First-principles data

At the r²SCAN+rVV10 level, Zn-site Pb in stannite Cu₂ZnSnS₄ (1 in every 4 substituted) shows an energy of substitution of 1.91 eV. At the optB88-vdW level, Au substituting for Rh (next to 4 Ni and 8 Rh) in Rh3Ni2 (space group I4/mmm) (1 in 15) shows a N(E) within ~0.4 eV of E_F of 1.662 states/eV per atom. At the r2SCAN meta-GGA level, Si-site Mn in Si₂CN₄ (space group Aea2) (12.5% Mn substitution) (remark: doubtful: the cell isn't fully relaxed) shows a net μ_spin per cell of 3 μ_B and a maximum site-projected spin moment of 2.740 μ_B. At the DFT (PBEsol) level, MoRu6 (space group C2/m) shows a ΔH_f of 0.09 eV/atom. At the DFT (PBEsol) level, Al-site Ir in zinc-blende AlP (1 in every 27 substituted) (remark: doubtful) shows an energy of substitution of 2.20 eV. When undoped CdGeP2 (chalcopyrite, I-42d) is measured, the band gap is 1.72 eV (298 K, direct). According to DD-r²SCANH, P-site Sn in chalcopyrite CdGeP₂ (space group I4̄2d) (1 in every 16 substituted) (remark: doubtful: the moment doesn't fit the electron count, so bands are partly filled on this k-mesh) has a theoretical maximum gap around the Fermi energy of 0.473 eV, a theoretical electronic gap between occupied and empty levels of 0.000 eV, a net μ_spin per cell of 0.500 μ_B and a maximum site-projected spin moment of 0.144 μ_B. At the r2SCAN meta-GGA level, the (112̄0) facet of Co-Ni-Cu compound CoNiCu₆ (space group P3m1) (t_film = 6.2 Å) shows a magnetization M of 0.31 μ_B/atom. According to r2SCAN meta-GGA, Ti-site Mn (site 1 of 3) in Ti-Ni compound Ti₄Ni₃ (space group R3̄) (1 in every 16 substituted) has an energy of substitution of -0.94 eV. At the mBEEF level, the (110) facet of Mg-Zr-Au compound Mg₃ZrAu₂ (space group Pmc2₁) (t_film = 12.1 Å) shows an electron work function of 4.14 eV. According to DFT (PBEsol), a neutral vacancy on the O sublattice (site 2 of 2) in yttrium manganese tin oxide Y₂MnSnO₆ (space group R3) (40-atom supercell) has a net μ_spin per cell of 20 μ_B and a maximum site-projected spin moment of 4.156 μ_B. At the PET-MAD-S 1.6 (machine-learned potential) level, a (112̄0)-oriented In₃AlAs₂Sb₂ surface (space group P3m1) (t_film = 8.8 Å) shows a surface energy per unit area of 0.40 J/m2. According to DFT (PBEsol), a neutral vacancy on the Pt sublattice (site 5 of 5) in Nb-Mn-Pt compound NbMnPt₁₄ (space group P4/mmm) (32-atom supercell) has a N(E) within ~0.4 eV of E_F of 1.011 states/eV per atom, a spin polarization near the Fermi level of 9.57 % and a maximum site-projected spin moment of 3.730 μ_B. At the DFT (PBEsol) level, the Ta-W-Mo compound Ta₄W₄Mo₃ (space group C2/m) shows a lowest q = 0 optical phonon frequency ν_opt (minus sign if imaginary) of 59.91 1/cm. According to r2SCAN meta-GGA, the Pt-In-Ga compound Pt₄In₃Ga (space group Fmmm) has a N(E) within ~0.4 eV of E_F of 0.360 states/eV per atom. At the HSE06 hybrid DFT level, the (110) surface of TiPdZn2 (space group F-43m) (4.3 Å film) shows an electron work function of 4.31 eV. According to r2SCAN meta-GGA, Hf₄Sb₂AsP (space group P3̄m1) has a N(E) within ~0.2 eV of E_F of 0.211 states/eV per atom. According to DFT (PBEsol), a neutral vacancy on the O sublattice (site 2 of 4) in magnesium zinc oxide Mg₂ZnO₃ (space group Cmmm) (vs. pure elements, 48 atoms/cell) has an E_form of 5.55 eV. At the HLE17 level, Rb₂Cu₂Mn₂TeS₃ (space group C2) (remark: not the ground state) shows a maximum site-projected spin moment of 4.426 μ_B. At the HSE12s level, Co-site Zn in D019 MoCo₃ (1 in every 18 substituted) shows a N(E) within ~0.4 eV of E_F of 0.409 states/eV per atom, a spin polarization near the Fermi level of -0.03 %, a net μ_spin per cell of 36.28 μ_B and a maximum site-projected spin moment of 2.302 μ_B. According to HSE06 hybrid DFT, the (101) facet of Hf-Cu-Ga compound Hf₄CuGa (space group P4/mcc) (t_film = 4.0 Å) has an electron work function of 3.69 eV. According to r2SCAN meta-GGA, a neutral Ga antisite on the In site (site 4 of 4) in indium gallium aluminum nitride In₄GaAl₃N₈ (space group Pm) (vs. pure elements, 32 atoms/cell) has an E_form of -1.32 eV. At the r2SCAN meta-GGA level, Sn-site As (next to 2 Ge and 2 Sn) in Si₂GeSn (space group Pmm2) (1 in every 8 substituted) shows an a of 4.025 angstrom, a cell length b of 4.069 angstrom, a unit cell dimension c of 11.60 angstrom, an average distance from the impurity site to the 4 nearest atoms of 2.593 angstrom and a relative change in volume per atom of -1.177 %. At the TM level, RuNi4Al5 (space group C2/m) (remark: doubtful: it includes the strain energy of another functional's geometry) shows a ΔH_f of -0.65 eV/atom. According to r2SCAN meta-GGA, Fe substituting for Ir in Mo2Ir3Rh3 (space group P-6m2) (1 in 9) has an energy of substitution of 0.62 eV. When IrO2 (P42/mnm) is measured, a = 4.499, c = 3.155 Å (rutile) and the density is 11.7 g/cm³. According to DFT (PBEsol), IrO2 (space group P42/mnm) has an a of 4.485 angstrom, a unit cell dimension c of 3.165 angstrom, a crystallographic density D_x of 11.70 g/cm3, an average nearest-neighbor distance of 1.959 angstrom and a closest atom–atom distance of 1.959 angstrom. At the HSE06 hybrid DFT level, a (0001)-oriented Ba₃RhC₃N₃ surface (space group P6₃/m) (t_film = 11.5 Å) shows a theoretical band gap of 0.21 eV. According to r2SCAN meta-GGA, the titanium copper oxide Ti₃Cu₂O (space group P4₁32) has an a of 6.690 angstrom, a crystallographic density D_x of 6.359 g/cm3, an average nearest-neighbor distance of 2.218 angstrom and a closest atom–atom distance of 2.089 angstrom. As measured, undoped Mg2SiO4 (forsterite, Pnma) has an optical gap of 7.5 eV (single crystal, onset of absorption, possibly excitonic, band gap may be higher, optical transmission). At the r²SCAN+SOC level, Mg-site Pt (site 2 of 2) in Mg₂SiO₄ (space group P3̄m1) (25% Pt substitution) shows a theoretical maximum gap around the Fermi energy of 1.318 eV and a theoretical electronic gap between occupied and empty levels of 1.318 eV. According to HSE06 hybrid DFT, the (11-20) surface of Ca4MgTe5 (space group R-3m) (6.6 Å film) has an ionisation energy of 4.44 eV. At the r2SCAN meta-GGA level, the (100) surface of PdTl2Br2Cl4 (space group I4/mmm) (10.4 Å film) shows an ionisation energy of 7.22 eV. According to DFT (PBEsol), HfZr2TiO8 (space group Imm2) has a theoretical band gap of 2.56 eV. At the HSE06 hybrid DFT level, a (010)-oriented InBNP surface (space group Cm) (t_film = 6.0 Å) shows an EA of 3.63 eV.